DFT results

crystal, symmetry, case, method, result
Al3As2Sb, Immm, -, DFT (r2SCAN), density of electronic states g(E) within roughly 0.2 eV on either side of the Fermi level 0.284 states/eV per atom
nickel disulfide (NiS2), P6_3mc, -, DFT (r2SCAN), density of electronic states g(E) within roughly 0.2 eV on either side of the Fermi level 0.314 states/eV per atom
Hf5In2N3, R-3m, -, DFT (r2SCAN), density of electronic states g(E) within roughly 0.2 eV on either side of the Fermi level 0.325 states/eV per atom
Cu4Pd5, I4/mmm, -1% biaxial strain in the (100) plane, DFT-LDA, density of electronic states g(E) within roughly 0.2 eV on either side of the Fermi level 0.776 states/eV per atom
Au2CuSnTe4, I-42m, -, HSE12, density of electronic states g(E) within roughly 0.2 eV on either side of the Fermi level 0.395 states/eV per atom
HfTaSeTe3, Pm, +2% biaxial strain in the (001) plane, DFT (r2SCAN), density of electronic states g(E) within roughly 0.2 eV on either side of the Fermi level 0.455 states/eV per atom
C4VWZr2, R-3m, on the lattice of VWTi2C4, LDA (VWN), density of electronic states g(E) within roughly 0.2 eV on either side of the Fermi level 0.336 states/eV per atom
TaW3, Immm, +3% biaxial strain in the (100) plane, EV93, density of electronic states g(E) within roughly 0.2 eV on either side of the Fermi level 0.413 states/eV per atom; avg. Fermi velocity vF 6.776 10⁵ m/s